DFT results

## MoRh8 [I4/mmm]
SCAN results
DOS within ~0.2 eV of E<sub>F</sub>: 0.929 states/eV per atom

## tetragonal Ta<sub>4</sub>Pd [I4/m]
DFT (r2SCAN) results
DOS within ~0.2 eV of E<sub>F</sub>: 0.840 states/eV per atom

## orthorhombic NbRuCoPt [Pmmm], ε<sub>biax</sub> = +1.5% in the (001) plane
SCAN results
DOS within ~0.2 eV of E<sub>F</sub>: 0.584 states/eV per atom
average Fermi velocity: 4.095 10⁵ m/s

## Sr4Zn3Ga [Pmm2]
hybrid DFT (HSE06) results
DOS within ~0.2 eV of E<sub>F</sub>: 0.638 states/eV per atom
polycrystalline shear modulus in the Voigt-Reuss-Hill approximation: 13.59 GPa
aggregate Young's modulus Y (VRH): 34.59 GPa
ν<sub>VRH</sub>: 0.273
longitudinal acoustic velocity (polycrystalline average): 3.321 km s⁻¹
transverse acoustic velocity v<sub>T</sub> in polycrystalline form: 1.857 km s⁻¹

## hexagonal ordered La<sub>3</sub>In<sub>0.5</sub>Ga<sub>0.5</sub> [P-6m2], P = 2 GPa
DFT (PBEsol) results
DOS within ~0.2 eV of E<sub>F</sub>: 1.181 states/eV per atom

## tetragonal BaNiGe<sub>3</sub> [I4mm]
DFT-LDA results
DOS within ~0.2 eV of E<sub>F</sub>: 0.361 states/eV per atom

## hexagonal YNiPb [P6<sub>3</sub>/mmc]
DFT (r2SCAN) results
DOS within ~0.2 eV of E<sub>F</sub>: 0.506 states/eV per atom

## B2 TiRu
AM05 results
DOS within ~0.2 eV of E<sub>F</sub>: 0.262 states/eV per atom
average Fermi velocity: 6.928 10⁵ m/s
polycrystalline shear modulus in the Voigt-Reuss-Hill approximation: 118.2 GPa
aggregate Young's modulus Y (VRH): 304.2 GPa
c<sub>11</sub>: 456.9 GPa
c<sub>12</sub>: 127.8 GPa

## orthorhombic Rh<sub>5</sub>Ni [Cmmm]
HSEsol results
DOS within ~0.2 eV of E<sub>F</sub>: 1.096 states/eV per atom

## rhombohedral Ir<sub>3</sub>Co<sub>4</sub> [R3m], uniaxial strain ∥ [1-100]: +1%
HSEsol results
DOS within ~0.2 eV of E<sub>F</sub>: 0.415 states/eV per atom
spin polarisation near the Fermi level: -7.02 %
maximum spin magnetic moment on a single atom: 2.198 μ_B

## tetragonal TiRh [P4/mmm], uniaxial strain ∥ [001]: -1.5%
DFT (r2SCAN) results
remark: doubtful: the average over energy may be far from the value at the Fermi level itself, and can even change the other way
DOS within ~0.2 eV of E<sub>F</sub>: 1.211 states/eV per atom

## V5CrFe4 [P4/mmm]
DFT (r2SCAN) results
remark: doubtful
DOS within ~0.2 eV of E<sub>F</sub>: 0.622 states/eV per atom
spin polarisation near the Fermi level: 18.57 %
polycrystalline shear modulus in the Voigt-Reuss-Hill approximation: 97.34 GPa
aggregate Young's modulus Y (VRH): 226.1 GPa
c<sub>11</sub>: 250.1 GPa
c<sub>12</sub>: 41.69 GPa